We ran r2SCAN with HSE06 band edges on the point defect C<sub>As</sub> in ordered AlAs<sub>0.5</sub>P<sub>0.5</sub> (#115) and found that its (0/−1) level relative to the valence band maximum is 0.07 eV and its (0/−1) level's depth below the conduction band minimum is 1.85 eV. We ran hybrid DFT (HSE06) on the point defect O<sub>As</sub> in As<sub>2</sub>BK<sub>3</sub> (#15) and found that its (+1/0) level relative to the valence band maximum is 1.90 eV, its (+1/0) level's depth below the conduction band minimum is 0.20 eV, its (0/−1) level relative to the valence band maximum is 2.06 eV and its (0/−1) level's depth below the conduction band minimum is 0.05 eV.